Calculated properties

crystal & symmetry & functional & remark & enthalpy of formation [eV atom⁻¹] \\
\hline
tetragonal GaCaSiN & P4/nmm & LDA & - & -0.7 \\
ZrAuGe2 & P4/nmm & r²SCAN & - & -0.4 \\
tetragonal BiZrTi & I4/mmm & r²SCAN+SOC & - & -0.2 \\
hexagonal CuRbS & P63/mmc & PET-OMat-S (machine-learned potential) & - & -0.7 \\
monoclinic Sc3Cd3P3SeS2 & Cm & HSE06 & - & -1.0 \\
hexagonal ordered W0.5Mo0.5C & P-6 & optB86b-vdW & - & 0.1 \\
orthorhombic AuPd5Ta4 & Cmmm & MS0 & - & -0.3 \\
RbK2LaCl6 & R3 & WC & doubtful: it includes the strain energy of another functional's geometry & -2.2 \\
double perovskite Sr2AlTaO6 & Fm-3m & LDA & - & -3.5 \\
monoclinic BiScLi2Te4 & P2/m & GGA-PBEsol & - & -0.8 \\
rhombohedral LiNaRbSb & R3m & r²SCAN & - & -0.6 \\
cubic Lu2BaSe4 & Fd-3m & AM05 & - & -1.8 \\
rhombohedral AlNaSe2 & R-3m & AM05 & doubtful: it includes the strain energy of another functional's geometry & -1.0 \\
rhombohedral Pt3AgCa2 & R-3m & SCAN+rVV10 & - & -0.9 \\
rhombohedral Zn2AgBa & R-3m & r²SCAN & - & -0.2 \\
rhombohedral Zn4Cd2S5Se & R3m & r²SCAN+D3(BJ) & - & -0.9 \\